complexation reaction [CeF₂(H₂O)₆]⁺ + F⁻ → [CeF₃(H₂O)₃] + 3 H₂O in water by PBE0-D3(BJ)/SMD//B3LYP-D4 with no outer waters (remark: the same calculation in ωB97M-V/SMD missed its lab check; the method's mean absolute error on like measurements is 8.8 log units) => log₁₀ K$_{bind}$ (25 °C) 15.2
the aqueous equilibrium [Ga(H2O)6]³⁺ + NH3 ⇌ [Ga(NH3)(H2O)5]³⁺ + H2O by ωB97M-V/C-PCM//B3LYP-D4 with no outer waters (remark: the same calculation in ωB97M-V/SMD missed its lab check) => log₁₀ K$_{bind}$ (25 °C) 9.1